Computed values

Al3PO7 in R3m; PBEsol; n_∞ (orientational average): 1.721; birefringence (n_e − n_o): -0.012
rhombohedral NbLiSO6 in R3, No. 146; PBEsol; n_∞ (orientational average): 2.395; birefringence (n_e − n_o): 0.011
AlIrF6 in R-3; PBEsol; n_∞ (orientational average): 1.668; birefringence (n_e − n_o): 0.043
orthorhombic ordered Cd0.25Mg0.75O in Cmmm, No. 65; PBEsol; n_∞ (orientational average): 1.965